Calculated properties

tetragonal Rb4IrF10 (rubidium iridium fluoride) (I4/m)
functional: r²SCAN
theoretical band gap with SOC: 0.00 eV

cubic Cu6TaNbSe8 (copper tantalum niobium selenide) (F-43m)
functional: HSE06
theoretical band gap with SOC: 2.26 eV

tetragonal In3Bi intermetallic (I4/mmm)
functional: HSE06
theoretical band gap with SOC: 0.00 eV

cubic AgPd4Te8 (silver palladium telluride) (F-43m)
functional: r2SCAN+rVV10
theoretical band gap with SOC: 0.00 eV